DFT results

| Crystal | Space group | System | Theory | Remark | Maximum zone-center phonon frequency (no LO-TO splitting) [cm^-1] |
|---|---|---|---|---|---|
| K<sub>2</sub>RbBiF<sub>6</sub> | R3 | under biaxial strain of +2% in the (11-20) plane | GGA-PBEsol | without LO-TO splitting | 413 |
| 1T-ZrTe<sub>2</sub> | - | - | BEEF-vdW | without LO-TO splitting | 203 |
| elpasolite K<sub>2</sub>LiAlH<sub>6</sub> | - | P = 3 GPa | r²SCAN | without LO-TO splitting | 1588 |
| Mn<sub>2</sub>AlB<sub>2</sub> MAB phase | - | -2% axial strain in the [100] direction | PET-OMat-S (machine-learned potential) | without LO-TO splitting | 920 |